O12 Ta1 Y6 (space group R-3, No. 148) by MACE-MPA-0 (machine-learned potential) => shear modulus (VRH average) 64.82 GPa, Young's modulus (Voigt–Reuss–Hill average) 168.9 GPa, elastic stiffness c11 228.7 GPa, elastic stiffness c12 104.1 GPa, elastic stiffness c13 93.44 GPa, elastic stiffness c33 248.1 GPa
C2 Cd1 Ni1 O6 (space group R-3, No. 148), Pt_{Ni}, 1-in-7 replacement by PBEsol => net magnetic moment of the simulation cell (spin only) 12 μB, largest atomic spin magnetic moment 1.593 μB
Ga1 N1, Na_{Ga}, 1-in-18 replacement by r2SCAN (remark: doubtful) => k at 193 nm 1.038
Mo2 Nb1 S1 Se5 (space group Cm, No. 8), nanosheet, number of layers: 1 by vdW-DF2 => density of states within about 0.2 eV of the Fermi energy 0.399 states/eV per atom